Calculated properties

## rock-salt TiC (space group Fm-3m), +0.5% uniaxial strain along [110]
LAK results
calculated bandgap energy: 0.00 eV

## C18H12N2O2 (space group C2)
HSEsol results
calculated bandgap energy: 3.66 eV

## NiPd5Si3 (space group I-4m2), -1.5% [100] uniaxial strain
HSEsol results
calculated bandgap energy: 0.00 eV

## ordered Mo0.5W0.5STe (space group P-6m2)
rSCAN results
remark: doubtful: the gap is so narrow that the bands may be crossed or inverted
calculated bandgap energy: 0.12 eV

## Zr4CrN5 (space group R-3m), +1.2% [0001] uniaxial strain
r2SCAN meta-GGA results
calculated bandgap energy: 0.00 eV

## C2N4O4Se3 (space group C2/c)
GW (G0W0 from r2SCAN) results
calculated bandgap energy: 2.86 eV

## ZrGe2 (space group P6_222), same cell size and shape as TiGe2
DFT (PBEsol) results
calculated bandgap energy: 0.00 eV
experiment: unstrained ZrGe2 (oC12 (ZrSi2), Cmcm): band gap 0 eV (a metal, no gap)

## PtAgCuAl (space group Pmmm), +2.25% [010]/[100] shear strain
MGGAC results
calculated bandgap energy: 0.00 eV